First-principles data

| compound | symmetry | case | method | remark | result |
|---|---|---|---|---|---|
| TaZr3Ca4N8 | R-3m | - | r2SCAN | - | density of states within about 0.4 eV of the Fermi energy 0.130 states/eV per atom |
| SnGe13 | P1 | neutral Ge interstitial, 28-atom cell | PBEsol | doubtful: this method may have relaxed the cell to another structure than the given one | density of states within about 0.4 eV of the Fermi energy 0.294 states/eV per atom |
| Ba3MgLa3Se8 | R-3m | neutral Se vacancy (5-fold site), 30-atom cell | PBEsol | - | density of states within about 0.4 eV of the Fermi energy 0.398 states/eV per atom |
| CaRuPd2Ga4 | R-3m | Sr substituting for Ca, 1 in 4 | HSE06 | - | density of states within about 0.4 eV of the Fermi energy 0.304 states/eV per atom |
| SnGe2Si4 | P1 | substitutional As on the Sn site (next to 1 Ge, 1 Si and 2 Sn), 1 in 4 | PBEsol | - | density of states within about 0.4 eV of the Fermi energy 0.190 states/eV per atom |
| W2TaB4 | Immm | - | N12 | - | density of states within about 0.4 eV of the Fermi energy 0.334 states/eV per atom |
| Mn4Co8Ga3Al | R-3m | Li substituting for Ga (site 2 of 2), 1 in 9 | PBEsol | - | density of states within about 0.4 eV of the Fermi energy 0.807 states/eV per atom; spin polarisation near the Fermi level 59.91 %; net magnetic moment of the simulation cell (spin only) 46.89 μ_B; maximum local spin moment 2.627 μ_B |
| Sc4As3S | Cmmm | - | HISS | - | density of states within about 0.4 eV of the Fermi energy 0.198 states/eV per atom |
| Pt2LaMg2 | P4/mmm | - | PBEsol | - | density of states within about 0.4 eV of the Fermi energy 0.531 states/eV per atom |
| SnInRu | P4/mbm | - | BEEF-vdW | - | density of states within about 0.4 eV of the Fermi energy 0.577 states/eV per atom |
| Ga2V5Si | I4/mcm | substitutional Al on the Ga site, 12.5% Al | LDA | - | density of states within about 0.4 eV of the Fermi energy 0.640 states/eV per atom |
| Sc6SeS5 | C2/m | substitutional O on the S site (site 2 of 3), 1 in 20 | HSE06 | doubtful: the cell isn't fully relaxed | density of states within about 0.4 eV of the Fermi energy 0.238 states/eV per atom |